| crystal | space group | case | theory | remark | result |
|---|---|---|---|---|---|
| Pb4SeS3 | Pm-3m | - | PW91 | doubtful: it includes the strain energy of another functional's geometry | ΔE_mix vs. Fm-3m PbSe and Fm-3m PbS 9.815 meV/atom |
| Ca2AuAgSb4 | P-4m2 | neutral Ca-on-Sb antisite (site 1 of 3), 32-atom cell, from the pure elements | SevenNet-l3i5 (machine-learned potential) | doubtful: it relaxed to a cell whose proportions differ from the given one's by over 8% | defect formation energy -0.46 eV |